Calculated properties

Ta2NbB6 [P-31m], neutral B vacancy, 27-atom cell; r2SCAN; average outward displacement of the defect's nearest neighbors: 0.018 Å; maximum host-atom displacement: 0.031 Å
Ag2 S4 Si1 Zn1 [#7], zinc-site copper, 1 in 4; rMS-RPBEl; net spin magnetisation per cell: 0.996 μB; highest spin magnetic moment among all atomic sites: 0.284 μB